First-principles data

At the r2SCAN level, FeV$_{2}$S$_{4}$ [C2/m, monoclinic] shows a ⟨V$_{Bader}$⟩(Fe) of 10.1 Å3, a ⟨V$_{Bader}$⟩(V) of 9.6 Å3 and a ⟨V$_{Bader}$⟩(S) of 21.8 Å3.
According to r2SCAN, CrIr$_{5}$ [P$\bar{6}$2m, hexagonal] has a plasma frequency ω$_{p}$ of 4.38 eV, a square root of the mean-square Fermi velocity of 3.48 ×10⁵ m/s, a product of resistivity and mean free path of 10.1 ×10⁻¹⁶ Ω m², a lowest Drude plasma frequency of 3.98 eV, a largest intraband plasma frequency of 5.08 eV and a resistivity × MFP along the best axis of 6.84 ×10⁻¹⁶ Ω m².
At the r2SCAN level, MgV4Se8 [C2/m] shows a net magnetic moment μ of 0.46 Bohr magnetons per atom.
At the r2SCAN+rVV10 level, (NH$_{4}$)$_{2}$ZnF$_{4}$ [P2$_{1}$/c, monoclinic] shows a ⟨V$_{Bader}$⟩(N) of 14.9 Å3, a ⟨V$_{Bader}$⟩(H) of 2.3 Å3, a ⟨V$_{Bader}$⟩(Zn) of 8.4 Å3 and a ⟨V$_{Bader}$⟩(F) of 14.0 Å3.
According to r2SCAN, YScNi$_{2}$Al$_{4}$ [Amm2, orthorhombic] has a real part of the dielectric function at 633 nm of -2.1 and an imaginary part of the dielectric function at 633 nm of 19.
According to r2SCAN+rVV10, BaTa$_{3}$Se$_{6}$ [P6$_{3}$/mcm, hexagonal] has a R at λ = 450 nm of 33 %, a R at λ = 550 nm of 36 %, a R at λ = 633 nm of 30 % and a R at λ = 650 nm of 31 %.
According to r2SCAN, Ag$_{3}$InS$_{3}$ [P2$_{1}$/c, monoclinic] has an average partial charge on silver by Bader partitioning of 0.40 e, an average partial charge on indium by Bader partitioning of 1.33 e and an average partial charge on sulfur by Bader partitioning of -0.84 e.
At the r2SCAN level, Ba$_{2}$Pd$_{4}$In$_{3}$Sb [P$\bar{4}$m2, tetragonal] shows a R at λ = 450 nm of 41 %, a R at λ = 550 nm of 64 %, a R at λ = 633 nm of 71 % and a R at λ = 650 nm of 71 %.
According to r2SCAN, Ti$_{2}$MnCoIr$_{2}$Al$_{2}$ [P$\bar{4}$m2, tetragonal] has a d$_{NN}$(Co–Al) of 2.59 Å, a d$_{NN}$(Ir–Al) of 2.59 Å, a d$_{NN}$(Ti–Co) of 2.60 Å, a d$_{NN}$(Ti–Ir) of 2.60 Å and a d$_{NN}$(Ti–Mn) of 2.65 Å.
At the r2SCAN level, La$_{2}$Pd$_{3}$Al$_{2}$ [Cmcm, orthorhombic] shows a calculated VBM–CBM gap of 0.00 eV.
At the r2SCAN level, Al$_{2}$VS$_{4}$ [C2/m, monoclinic] shows a ⟨V$_{Bader}$⟩(Al) of 4.6 Å3, a ⟨V$_{Bader}$⟩(V) of 11.1 Å3 and a ⟨V$_{Bader}$⟩(S) of 25.1 Å3.
At the r2SCAN level, La3Mg2Ag [P4/mmm] shows a d$_{NN}$(La–Ag) of 3.32 Å and a d$_{NN}$(La–Mg) of 3.41 Å.